With DFT (PBEsol), we obtain for Mg9InGa2 in P4/mmm an E_form of -0.1 eV per atom.
Calculations on Ba3CaS4 in Cmmm with PET-OMAD-S (machine-learned potential) yield an E_form of -2.1 eV per atom.
With optB86b-vdW, we obtain for Ta3WCo2 in Fmm2 an E_form of -0.2 eV per atom.
With WC, we obtain for PbGe4SSe4 in R3m (remark: doubtful: it includes the strain energy of another functional's geometry) an E_form of -0.3 eV per atom.
Calculations on SiZr2TiO8 in Cmm2 with DFT (PBEsol) yield an E_form of -3.1 eV per atom.
With RPA@r²SCAN, we obtain for Ti2AlC in R-3m an E_form of -0.7 eV per atom.
With DFT (PBEsol), we obtain for NaHSe in P21/m an E_form of -0.6 eV per atom. Measurements on NaHSe (II, R-3m) find a formation enthalpy of -27.8 kcal/mol.
With PET-OMat-S (machine-learned potential), we obtain for Mg8In in I4/mmm an E_form of 0.0 eV per atom.